Task: estimate the HISS result for O added to a regular Ge-Ge bond near the nitridated GeO2/Ge(001) interface (1.1 Å into the Ge from interface 2) (remark: one site in one model; one charge is only metastable; the defect moves or rebonds away from this site; the same calculation in HSE06 missed its lab check).
Answer: ε(+1/0) − E_VBM, Ge -1.30 eV